Computed values

Ni$_2$SSe$_2$ (#166), under 3 GPa pressure / r2SCAN / DOS within ~0.2 eV of E$_F$ 0.589 states/eV per atom